Simulation summary

- hexagonal W₃HfLiS₈ (P6₃/mmc, No. 194), face: (0 0 1): r2SCAN meta-GGA mean specific surface energy of the Wulff polyhedron 0.42 J m⁻², Wulff area ratio A_{hkl}/A_total for the dominant form 68 %, particle flatness (Wulff model) 4.77, particle elongation (Gibbs–Wulff construction) 1, sphericity (Wulff construction) 0.64, energy of formation for a particle 5 nanometres in size -1.002 eV atom⁻¹
- triclinic Sr₇Ru₁₂O₄₀ (P-1, No. 2): r2SCAN meta-GGA mean specific surface energy of the Wulff polyhedron 0.62 J m⁻², Wulff area ratio A_{hkl}/A_total for the dominant form 61 %, particle flatness (Wulff model) 2.54
- orthorhombic Y₇NaSi₈ (Pmmn, No. 59): r2SCAN meta-GGA mean specific surface energy of the Wulff polyhedron 0.55 J m⁻², Wulff area ratio A_{hkl}/A_total for the dominant form 67 %, particle flatness (Wulff model) 3.62, particle elongation (Gibbs–Wulff construction) 1.28, sphericity (Wulff construction) 0.66, energy of formation for a particle 5 nanometres in size -0.655 eV atom⁻¹
- tetragonal ZnLi₂SiSe₄ (I-42m, No. 121), face: (0 0 1): r2SCAN+rVV10 (remark: with most of the surface rearranged) mean specific surface energy of the Wulff polyhedron 0.58 J m⁻², Wulff area ratio A_{hkl}/A_total for the dominant form 38 %, particle flatness (Wulff model) 1, particle elongation (Gibbs–Wulff construction) 1.03, sphericity (Wulff construction) 0.97, energy of formation for a particle 5 nanometres in size -0.852 eV atom⁻¹
- tetragonal Ir₈MgSc₅Rb₂Ge₂ (I4/mmm, No. 139): r2SCAN+rVV10 mean specific surface energy of the Wulff polyhedron 0.41 J m⁻², Wulff area ratio A_{hkl}/A_total for the dominant form 84 %, particle flatness (Wulff model) 9.6, particle elongation (Gibbs–Wulff construction) 1, sphericity (Wulff construction) 0.45
- hexagonal WTi₂Si₆ (P6₂22, No. 180): r2SCAN meta-GGA mean specific surface energy of the Wulff polyhedron 1.96 J m⁻², Wulff area ratio A_{hkl}/A_total for the dominant form 57 %, particle flatness (Wulff model) 1, particle elongation (Gibbs–Wulff construction) 1.09, sphericity (Wulff construction) 0.96, energy of formation for a particle 5 nanometres in size -0.262 eV atom⁻¹
- trigonal Ru₂BaO₆ (P-31m, No. 162): r2SCAN meta-GGA mean specific surface energy of the Wulff polyhedron 0.77 J m⁻², Wulff area ratio A_{hkl}/A_total for the dominant form 59 %, particle flatness (Wulff model) 1.19, particle elongation (Gibbs–Wulff construction) 1, sphericity (Wulff construction) 0.93, energy of formation for a particle 5 nanometres in size -1.574 eV atom⁻¹
- hexagonal Pd₅Ra (P6/mmm, No. 191): GGA-PBEsol mean specific surface energy of the Wulff polyhedron 1.30 J m⁻², Wulff area ratio A_{hkl}/A_total for the dominant form 30 %, particle flatness (Wulff model) 1, particle elongation (Gibbs–Wulff construction) 1.13, sphericity (Wulff construction) 0.98, energy of formation for a particle 5 nanometres in size -0.067 eV atom⁻¹
- LiCaPtIn (F-43m): r2SCAN meta-GGA mean specific surface energy of the Wulff polyhedron 0.61 J m⁻², particle flatness (Wulff model) 1, particle elongation (Gibbs–Wulff construction) 1, sphericity (Wulff construction) 0.93, energy of formation for a particle 5 nanometres in size -0.589 eV atom⁻¹
- orthorhombic Nb₃CsO₈ (Cmcm, No. 63): r2SCAN meta-GGA mean specific surface energy of the Wulff polyhedron 0.49 J m⁻², Wulff area ratio A_{hkl}/A_total for the dominant form 40 %, particle flatness (Wulff model) 2.23, particle elongation (Gibbs–Wulff construction) 1.03, sphericity (Wulff construction) 0.82, energy of formation for a particle 5 nanometres in size -2.781 eV atom⁻¹
- W25Re3GeAs (P4mm): r2SCAN meta-GGA mean specific surface energy of the Wulff polyhedron 1.00 J m⁻², Wulff area ratio A_{hkl}/A_total for the dominant form 79 %, particle flatness (Wulff model) 7.18, particle elongation (Gibbs–Wulff construction) 1, sphericity (Wulff construction) 0.52, energy of formation for a particle 5 nanometres in size 0.268 eV atom⁻¹
- rhombohedral LaKTe₂ (R-3m, No. 166): r2SCAN+rVV10 mean specific surface energy of the Wulff polyhedron 0.40 J m⁻², Wulff area ratio A_{hkl}/A_total for the dominant form 84 %, particle flatness (Wulff model) 1.09, particle elongation (Gibbs–Wulff construction) 1, sphericity (Wulff construction) 0.84, energy of formation for a particle 5 nanometres in size -1.607 eV atom⁻¹
- tetragonal Ti₃₆AlN₄₀ (P4mm, No. 99): r2SCAN meta-GGA mean specific surface energy of the Wulff polyhedron 0.28 J m⁻², Wulff area ratio A_{hkl}/A_total for the dominant form 87 %, particle flatness (Wulff model) 12.95, particle elongation (Gibbs–Wulff construction) 1, sphericity (Wulff construction) 0.38
- orthorhombic Ta₃Se₇ (Pmmn, No. 59): r2SCAN+rVV10 mean specific surface energy of the Wulff polyhedron 0.42 J m⁻², Wulff area ratio A_{hkl}/A_total for the dominant form 38 %, particle flatness (Wulff model) 1.76, particle elongation (Gibbs–Wulff construction) 1.42, sphericity (Wulff construction) 0.83, energy of formation for a particle 5 nanometres in size -0.740 eV atom⁻¹
- orthorhombic CuRbSe (Pnma, No. 62): r2SCAN+rVV10 mean specific surface energy of the Wulff polyhedron 0.38 J m⁻², Wulff area ratio A_{hkl}/A_total for the dominant form 29 %, particle flatness (Wulff model) 1.01, particle elongation (Gibbs–Wulff construction) 1.19, sphericity (Wulff construction) 0.94, energy of formation for a particle 5 nanometres in size -0.705 eV atom⁻¹
- tetragonal Nb (P4₂/mnm, No. 136): r2SCAN meta-GGA mean specific surface energy of the Wulff polyhedron 2.35 J m⁻², Wulff area ratio A_{hkl}/A_total for the dominant form 17 %, particle flatness (Wulff model) 1, particle elongation (Gibbs–Wulff construction) 1, sphericity (Wulff construction) 0.98, energy of formation for a particle 5 nanometres in size 0.410 eV atom⁻¹ [experiment: Nb (Im-3m): mean surface energy = 2.1 J/m² (high temperature, near melting point)]
- Ag (P-3m1): r2SCAN+rVV10 mean specific surface energy of the Wulff polyhedron 0.92 J m⁻², Wulff area ratio A_{hkl}/A_total for the dominant form 38 %, particle flatness (Wulff model) 1.66, particle elongation (Gibbs–Wulff construction) 1, sphericity (Wulff construction) 0.87, energy of formation for a particle 5 nanometres in size 0.239 eV atom⁻¹ [experiment: Ag (Fm-3m): mean surface energy = 1.14 J/m²]
- orthorhombic IrBaO₃ (Pnma, No. 62): r2SCAN meta-GGA mean specific surface energy of the Wulff polyhedron 0.70 J m⁻², Wulff area ratio A_{hkl}/A_total for the dominant form 47 %, particle flatness (Wulff model) 1.08, particle elongation (Gibbs–Wulff construction) 2.16, sphericity (Wulff construction) 0.85, energy of formation for a particle 5 nanometres in size -1.734 eV atom⁻¹
- orthorhombic AgKCsPO₄ (Pnma, No. 62): r2SCAN meta-GGA mean specific surface energy of the Wulff polyhedron 0.32 J m⁻², Wulff area ratio A_{hkl}/A_total for the dominant form 45 %, particle flatness (Wulff model) 1.07, particle elongation (Gibbs–Wulff construction) 1.18, sphericity (Wulff construction) 0.91, energy of formation for a particle 5 nanometres in size -1.953 eV atom⁻¹
- GeNb3S6 (P6322): r2SCAN+rVV10 mean specific surface energy of the Wulff polyhedron 0.59 J m⁻², Wulff area ratio A_{hkl}/A_total for the dominant form 65 %, particle flatness (Wulff model) 4.13, particle elongation (Gibbs–Wulff construction) 1, energy of formation for a particle 5 nanometres in size -1.013 eV atom⁻¹
- monoclinic HgK₂Se₂ (C2/m, No. 12): r2SCAN+rVV10 mean specific surface energy of the Wulff polyhedron 0.25 J m⁻², Wulff area ratio A_{hkl}/A_total for the dominant form 33 %, particle flatness (Wulff model) 1.19, particle elongation (Gibbs–Wulff construction) 1.06, sphericity (Wulff construction) 0.88, energy of formation for a particle 5 nanometres in size -0.906 eV atom⁻¹
- KV3O8 (P21/m): r2SCAN meta-GGA mean specific surface energy of the Wulff polyhedron 0.30 J m⁻², Wulff area ratio A_{hkl}/A_total for the dominant form 32 %, particle flatness (Wulff model) 2.05, particle elongation (Gibbs–Wulff construction) 1.01, sphericity (Wulff construction) 0.85, energy of formation for a particle 5 nanometres in size -2.487 eV atom⁻¹
- rhombohedral Nb₂LiO₄H (R-3m, No. 166): r2SCAN meta-GGA mean specific surface energy of the Wulff polyhedron 1.06 J m⁻², Wulff area ratio A_{hkl}/A_total for the dominant form 57 %, particle flatness (Wulff model) 2.53, particle elongation (Gibbs–Wulff construction) 1, energy of formation for a particle 5 nanometres in size -2.226 eV atom⁻¹
- monoclinic Fe₂Zn₄O₇ (P2₁/m, No. 11): r2SCAN+U mean specific surface energy of the Wulff polyhedron 0.36 J m⁻², Wulff area ratio A_{hkl}/A_total for the dominant form 28 %, particle flatness (Wulff model) 1.1, particle elongation (Gibbs–Wulff construction) 2.78, energy of formation for a particle 5 nanometres in size -1.459 eV atom⁻¹